Computed values

Al₅N₂P₃ in R3m, rhombohedral, [11-20] axis strained uniaxially by -0.8% | HISS | calculated minimum direct band gap: 1.088 eV | E_strained − E_unstrained: 0.518 meV atom⁻¹ | uniaxial stress σ (positive in tension): -1.315 GPa
roquesite (copper indium disulfide) | AM05 | lowest optical-branch frequency at the BZ center (negative for an imaginary mode): 73.03 cm^-1
Ca₂AsCl in P4/mmm, tetragonal | HSE06 | calculated bandgap: 0.90 eV
CsTlCu₂Br₃Cl in P1, triclinic, (001) biaxial strain, ε = +1.2% | r²SCAN | V/N: 34.4 Å3/atom
KNa2As in R3m | PBEsol | E_f: -0.33 eV/atom
Ba₂SSe in R3m, rhombohedral | PBEsol | lowest optical-branch frequency at the BZ center (negative for an imaginary mode): 68.44 cm^-1 | average κL at 300 K: 3.127 W/(m K) | κL (⊥ c, 300 K): 3.136 W/(m K) | c-axis phonon thermal conductivity κph at T = 300 K: 3.108 W/(m K) | Tr(κL)/3 at 300 K with zero isotopic mass variance: 3.151 W/(m K)
Pd₃Zn in Pm-3m, cubic, (001) biaxial strain, ε = -0.75% | HSE06 | calculated bandgap: 0.00 eV
HgZn₃Se₂Te₂ in R3m, rhombohedral, +2% strain along [1-100], no Poisson relaxation | r²SCAN | mean distance to the closest neighbouring atom: 2.566 Å | minimum first-shell coordination distance d_min of Se: 2.459 Å | maximum first-shell bond length around selenium: 2.649 Å
Lu₂InS in R-3m, rhombohedral | PBEsol | lowest optical-branch frequency at the BZ center (negative for an imaginary mode): 87.23 cm^-1 | ab-plane electron-phonon resistivity at 300 K: 22.34 uOhm cm | c-axis resistivity due to electron-phonon scattering at 300 K: 31.91 uOhm cm | EPC constant λ: 0.338 | mean free path of electrons at 300 K: 7.511 nm
φ-AgIn₂ in I4/mcm, tetragonal | HSE06 (remark: doubtful: it includes the strain energy of another functional's geometry) | E_f: -0.04 eV/atom
Mg₂LaAs₂ in P-3m1, trigonal | r2SCAN+SOC | V/N: 24.1 Å3/atom
CaMgVI₆ in P312, trigonal, biaxially strained by +2% in the (0001) plane, cell otherwise fixed | vdW-DF-cx | largest atomic spin magnetic moment: 2.815 Bohr magnetons
TiSi₃C₄ in Amm2, orthorhombic, [010] axis strained uniaxially by +1.5% | r²SCAN | E_strained − E_unstrained: 2.370 meV atom⁻¹ | uniaxial stress σ (positive in tension): 4.623 GPa
PtCoNi₂Si₂ in P4mm, tetragonal, in the PtPdNi₂Si₂ lattice | HSE06 | lowest optical-branch frequency at the BZ center (negative for an imaginary mode): 97.23 cm^-1
Ba2Er2O5 in C2/m, +2.25% biaxial strain in the (010) plane, other dimensions held | r2SCANh | magnetization M: 0.67 Bohr magnetons per atom
Nb3TiCN3 in P4mm | PET-OMAD-S (machine-learned potential) | V/N: 10.4 Å3/atom